Simulation summary

| Compound | Symmetry | System | Functional | Remark | Electron band mass [m_e] | lab value |
|---|---|---|---|---|---|---|
| SnF4 | C2/c | at 4 GPa | mBJ | - | 0.69 | - |
| Mg3WN4 | C2/m | - | r²SCAN | - | 1.26 | - |
| Li2HgSiS3Se | Cm | - | GGA-PBEsol | - | 0.22 | - |
| Bi3NbO7 | C2221 | +1.6% biaxial strain in the (010) plane | GGA-PBEsol | - | 0.59 | - |
| Ca2CdO2I2 | C2/m | - | GGA-PBEsol | - | 0.31 | - |
| KFeSe2 | C2/c | -0.75% biaxial strain in the (001) plane | GGA-PBEsol | doubtful: the gap is so narrow that the bands may be inverted | 2.04 | - |
| Cd5ZnSSe5 | P3m1 | -3% biaxial strain in the (0001) plane | r²SCAN | - | 0.11 | - |
| SrPdP2O6 | R3 | - | HSE | - | 0.67 | - |
| M-Nb2O5 | - | +2% uniaxial strain along [110] | MGGAC | - | 0.62 | unstrained Nb2O5 (phase not stated): electron mass = 3 m_e (density-of-states) |
| Mg2Cd3ZnO6 | P2/m | -0.5% uniaxial strain along [010] | r²SCAN | - | 0.21 | - |
| NaCaP | F-43m | - | N12 | - | 0.66 | - |
| NaLaSn2O6 | P4/mmm | - | r²SCAN | - | 0.25 | - |
| Rb2SeCl4Br2 | I4/mmm | - | HSE | - | 0.54 | - |
| chalcopyrite ZnSiP2 | I-42d | -2.4% biaxial strain in the (110) plane | HSE | - | 0.33 | unstrained ZnSiP2 (I-42d): electron mass = 0.4 m_e (single crystal) |
| Cu2NbVO6 | R3 | -4.5% uniaxial strain along [0001] | WC | - | 2.26 | - |
| Ba3Mg2Cu2As4 | P-3m1 | - | r²SCAN | - | 0.66 | - |
| Mg6SSeTe4 | P3m1 | +3.38% shear strain between [0001] and [11-20] | mBEEF | - | 0.32 | - |
| Ruddlesden-Popper Sr2TiO4 | I4/mmm | - | WC | doubtful | 0.59 | - |
| HgAlInS2Te2 | C2 | - | GLLB-SC | - | 0.18 | - |
| Li3PO4 | I-42m | - | WC | - | 0.62 | - |
| Ga2Te5 | I4/m | +1.12% shear strain between [001] and [100] | AM05 | doubtful | 0.16 | - |
| CsKReBr6 | F-43m | - | GGA-PBEsol | not the ground state | 1.18 | - |
| SrTiV2O8 | P-3m1 | - | r²SCAN | - | 1.09 | - |
| Tl2CdPbS4 | I-42m | - | GLLB-SC | - | 0.54 | - |